Computed values

1. VWAsP (Pmn21): SevenNet-0 (machine-learned potential) (remark: without LO-TO splitting) highest phonon wavenumber at q = 0 (without LO–TO splitting) 356 cm^-1
2. orthorhombic calcium metagermanate perovskite, Er_Ca defect, substituted fraction x = 1/8: PBEsol a 5.339 Å, b lattice parameter 7.487 Å, c-axis lattice parameter 5.276 Å, mean distance between the dopant and its 8 nearest neighbours 2.421 Å, per-atom volume change ΔV/V0 1.418 %